Calculated properties

Ba5 N6 Zr2 (P-1, #2) by r2SCAN meta-GGA -> volume 21.8 Å³ per atom
Ca4Pt2AgAu (R-3m) by r2SCAN meta-GGA -> R at λ = 450 nm 49 %, R at λ = 550 nm 59 %, R at λ = 633 nm 60 %, R at λ = 650 nm 60 %